Simulation summary

Within r²SCAN, NiMoN2 (P6_3/mmc, hexagonal) is found to have a maximum local magnetic moment of 1.37 μB, a net magnetization of 0.00 T, an abs(P(EF)) of 0.00 % and an E(lowest non-FM order) − E(FM) of -114 meV per magnetic atom.
Cs3MnO3 (P-1, triclinic) was studied in r2SCAN+U, where its maximum local magnetic moment equals 3.14 μB, its net magnetization equals 0.00 T and its E(lowest non-FM order) − E(FM) equals -27 meV per magnetic atom.